DFT results

Formula	Space group	Method	Volume [Å³ per atom]
La3As2O7Cl	P42/mnm	DFT (r2SCAN)	18.3